{"formula": "Ta₁₁OsSi₂₄", "sg": "C2", "case": "(13-1) facet", "xc": "r2SCAN", "E_surf [J/m2]": 2.2}
{"formula": "Sc15Mo8ReO48", "sg": "Fmm2", "xc": "HSEsol", "remark": "the magnetic order is undecided", "maximum local magnetic moment [Bohr magnetons]": 1.28, "magnetisation μ0M [T]": 0.06, "energy change from FM to the most stable non-FM ordering [meV per magnetic atom]": 20}
{"formula": "YPdPb", "sg": "F-43m", "xc": "r2SCAN", "magnetic moment [μB/atom]": 0.0}
{"formula": "Ta₂VB₄", "sg": "Immm", "case": "(112) facet", "xc": "r2SCAN", "E_surf [J/m2]": 2.9}
{"formula": "MnGa₁₅Bi₈P₈", "sg": "C2", "case": "(20-3) facet", "xc": "r2SCAN+rVV10", "E_surf [J/m2]": 0.7}
{"formula": "Ba3Cu11", "sg": "Immm", "xc": "r2SCAN+rVV10", "V/N [Å^3/atom]": 19}
{"formula": "NiGeP", "sg": "P2₁/c", "case": "(100) facet", "xc": "r2SCAN", "meta-GGA (r2SCAN) adsorption energy for *O [eV]": 0.46, "meta-GGA (r2SCAN) adsorption energy for *C [eV]": 3.90, "r2SCAN adsorption energy of C relative to that of O [eV]": 3.438}
{"formula": "SrSn₂O₃", "sg": "Pcca", "case": "tin-site arsenic", "xc": "the study of a defect in HSE06 (with r2SCAN+rVV10's lattice and size correction)", "HSE06 donor charge transition level below the conduction band minimum [eV]": 0.61, "EA − E_VBM of the defect (HSE06) [eV]": 2.24, "HSE06 trap depth of the deepest defect level, relative to the nearest band edge [eV]": 0.61}
{"formula": "Ta₃W", "sg": "Immm", "xc": "RPBE", "adsorption energy of CO calculated with the RPBE functional [eV]": -2.122}
{"formula": "Ti₂VO₅", "sg": "Cmcm", "xc": "r2SCAN+U", "modulus of elasticity in shear [GPa]": 74, "Young's modulus E [GPa]": 197}
{"formula": "FeTa₂O₆", "sg": "P4₂/mnm", "case": "(110) facet", "xc": "r2SCAN", "electron work function [eV]": 4.7}
{"formula": "KBa₃Ga₅Se₁₀Cl₂", "sg": "P1", "case": "(1-10) facet", "xc": "r2SCAN+rVV10", "E_surf [J/m2]": 0.5}